We ran r²SCAN+rVV10 on TlSrO₂Br [No. 11] and found that its energy above hull (E_hull) is 75 meV/atom, its E_coh is 4.04 eV per atom, its ρ is 5.53 g cm⁻³ and its ΔEf with SOC is -1.732 eV per atom.